{"compound": "IGZO", "space_group": "R3m", "system": "zinc-site cobalt (Co_Zn), ordered model, charge +1, 4 unpaired electrons, no free-carrier scattering, averaged over directions", "method": "HSE06 (partly with r²SCAN force constants) + T-matrix and Boltzmann transport", "remark": "the same calculation in r2SCAN missed its lab check on dopants that give free carriers; the defect's scattering is probably a little low; leaves out scattering by the defect's spin or reorientation; the change in the bonds probably reaches beyond the atoms calculated; the real, disordered material conducts heat much less well", "lattice thermal conductivity at room temperature for a defect concentration of 1 × 10¹⁷ cm⁻³ [W m⁻¹ K⁻¹]": 24.6, "κL at room temperature with 1 × 10¹⁸ defects/cm³ [W m⁻¹ K⁻¹]": 24.6, "lattice heat conductivity for 1 × 10¹⁹ defects per cubic centimeter at room temperature [W m⁻¹ K⁻¹]": 24.3, "κL at room temperature with 1 × 10²⁰ defects/cm³ [W m⁻¹ K⁻¹]": 22.4, "phononic thermal conductivity at room temperature with 1 × 10²¹ defects per cubic centimetre [W m⁻¹ K⁻¹]": 16.2}
{"compound": "HfO2:Al,H (P21/c monoclinic) with 3.12% cation-site Al and 1.56% anion-site H", "system": "stress-free, one quasi-random Hf31AlO63H cell", "method": "r²SCAN+rVV10", "remark": "not checked against measurements", "mean optical dielectric constant": 4.54}
{"compound": "intact Zn–O bond near the interface of amorphous Al2O3 on a ZnO(11-20) substrate", "system": "0.1 Å into the ZnO from interface 1, total charge 0, reaction: Zn-O + H2 → Zn-H + H-O", "method": "RPBE + transition-state theory with a kT/h prefactor", "remark": "one path at one site in one model; the reactants have a lower arrangement; not checked against measurements", "log10 kf (kf in s⁻¹, ZPE-corrected) at 125 °C": 9.5, "log10 kf (kf in s⁻¹, ZPE-corrected) at 400 °C": 11.1}
{"compound": "a-TeO2", "system": "reaction Te-O + H2O → Te-OH + H-O of one molecule with one Te-O bond, at one 2.11 Å bond picked for a low transition state, with the attacked Te bonded to 4 O, and the leaving O to 2 Te at an angle of 125° to the bond", "method": "transition-state theory on r²SCAN+rVV10", "remark": "not checked against measurements; a learned potential made the glass; other bonds change too; no tunnelling or back reaction", "log₁₀(k0/s⁻¹) at 25 °C, with the zero-point term absorbed into the prefactor k0": 14.7, "lg k at 400 °C (rate constant k in s⁻¹, reactant molecule already beside the bond)": 9.2, "common logarithm of the rate per bond in s⁻¹ at sorption equilibrium with 1 bar of gas at 400 °C": 4.4, "log₁₀(k0/s⁻¹) at 400 °C, with the zero-point term absorbed into the prefactor k0": 13.7, "lg k at 900 °C (rate constant k in s⁻¹, reactant molecule already beside the bond)": 10.9, "common logarithm of the rate per bond in s⁻¹ at sorption equilibrium with 1 bar of gas at 900 °C": 4.7}
{"compound": "amorphous In-Ga-Zn oxide (In:Ga:Zn = 5:1:6)", "system": "O atom (neighbours Zn at 1.93 Å (which has 4 O), In at 2.13 Å (6 O), In at 2.20 Å (5 O); 2.59 Å from the defect) at interstitial H (charge -1; as H on metal; nearest metals In at 1.9 Å, In at 2.1 Å, Zn at 2.7 Å, Zn at 2.9 Å and In at 3.1 Å)", "method": "LAK ΔSCF on r²SCAN geometries", "remark": "not checked against measurements; a learned potential made the glass; usually not the lowest form at this charge; without the cell's charged background, about 0.2 eV higher per unit of positive charge", "O 1s XPS binding energy shift vs. the mean over O atoms in the defect-free film [eV]": -0.92}
{"compound": "atomic I adsorbed on Ni/Si-terminated NiSi(111) precovered with 1.9 dmap per nm²", "system": "1.54 nm² cell, dmap: 1-dimethylamino-2-propoxide", "method": "rev-vdW-DF2", "remark": "the layer has a lower arrangement that the search missed", "shortest adsorbate-to-substrate I–Si bond distance [Å]": 2.57}
{"compound": "cleavage of the Zn–O bond of the Zn(OH)(H2O)2–OGa(OH)2(H2O) cluster by HF in aqueous solution (model of In, Ga, Zn or Sn oxide, e.g. IGZO or ITO)", "system": "3 further explicit waters, etchant at 1 mol/L, a path on which the metal first binds the new group", "method": "r²SCAN-D4/SMD//B3LYP-D4", "remark": "this method missed its lab check; the change with temperature is unreliable; the metal has fewer neighbors than in many solids, so may react far more easily than its film; the metal may hold too few waters; ωB97M-V's barriers on metals are below measured ones; forms with a further bridge, which can be much lower, were left out", "log10 of the Eyring rate constant per bond (s⁻¹) at 80 °C and 1 M etchant": 8.1}
{"compound": "Si interstitial in a-Mo2C", "system": "relaxed from the largest voids, mean over sites", "method": "RPBE on r²SCAN geometries", "remark": "not checked against measurements; a learned potential made the glass", "insertion energy relative to bulk Si [eV]": 0.47}
{"compound": "the gas-phase oxidative addition Ru(CH2CHCHCH2)(CO)2 + HBr → RuH(CH2CHCHCH2)Br(CO)2", "method": "ωB97X-D3(BJ)", "remark": "a species has a lower, rearranged form", "r(Br···H) in the product (cleaved bond) [Å]": 2.90, "Mayer's bond order for the ruptured bromine-hydrogen bond in the reaction product": 0.00, "Ru–Br internuclear separation for the product's new bond [Å]": 2.55, "MBO(Ru–Br) for the new bond in the product": 0.71, "Ru–H internuclear separation for the product's new bond [Å]": 1.57, "MBO(Ru–H) for the new bond in the product": 0.86}
{"compound": "amorphous In-Zn oxide (In:Zn = 2:1)", "system": "In atom (neighbours O at 2.10, 2.10 and 2.12 Å; H at 1.87 and 1.89 Å; nearest metal In at 3.15 Å; 1.7 Å from the defect) at an O vacancy holding two H (charge 0; as two H on metals; the missing O was bonded to 4 In; nearest metals In at 1.7 Å, In at 2.4 Å, In at 2.4 Å, In at 2.8 Å and Zn at 3.7 Å)", "method": "r2SCAN", "remark": "such values missed their lab check, which had only other elements; a learned potential made the glass; includes a lasting rearrangement of the glass", "C_Q (e²qQ/h) of ¹¹⁵In [MHz]": -111, "quadrupolar asymmetry parameter ηQ": 0.59}
{"compound": "the reaction Ni(dmap)2(g) + CH3CH(CH3)OH(g) → Ni(s) + CH3C(CH3)O(g) + 2 HCN(g) + 2 CO(g) + 6 CH4(g)", "system": "dmap: 1-dimethylamino-2-propoxide", "method": "optB88-vdW//rev-vdW-DF2", "remark": "this method missed its lab check, putting depositions too far uphill", "electronic energy change of the reaction, ΔE [eV]": 2.59, "Gibbs free energy change at 200 °C for gaseous reactants and products each at 1 bar [eV]": -5.26, "Gibbs free energy change at 300 °C for gaseous reactants and products each at 1 bar [eV]": -6.70, "Gibbs free energy change at 400 °C for gaseous reactants and products each at 1 bar [eV]": -8.13}
{"compound": "near-interface V_O–H complex for SiO2 on polar-face 4H-SiC", "system": "3.1 Å into the amorphous SiO2 from interface 1, the Si face, (0001), of 4H-SiC against SiO2", "method": "HSE06", "remark": "one site in one model", "M_tot (spin) for charge state +1 [Bohr magnetons]": 0.00, "nearest-neighbor distance of the H atom, to Si, charge state +1 [Å]": 1.460, "IAO partial charge on H (charge state +1) [e]": -0.18}